Calculated properties

Crystal & Case & Method & Remark & Solution energy (taking up rock-salt CaO and giving off wurtzite ZnO) [eV per Ca] \\
\hline
a free-standing (0001) film of 7 cation layers cut from wurtzite (P63mc) ZnO & 2×2 cell, with 2 × (OH⁻ added on the positive face and H⁺ added on the negative face), doped with 1 Ca for Zn per 36 Å² cell, dopants in the outermost cation layer at the polarization's negative face & LDA on r2SCAN+rVV10 geometries & not checked against measurements & 0.444 \\